{"compound": "interstitial O near the a-SiO2/a-InGaZnO4 interface", "system": "4.7 Å into the amorphous InGaZnO4 from interface 1, bonded to 1 Ga + 1 In + 1 O at charge +2, bonded to 2 Ga + 2 In at charge -2, Fermi level at the VBM of amorphous InGaZnO4, against O2 molecules", "method": "hybrid DFT (HSE06)", "remark": "one site in one model; its depth differs with its charge; not checked against measurements", "formation energy of the +2 charge state [eV]": -0.96, "formation energy of the +1 charge state [eV]": 0.21}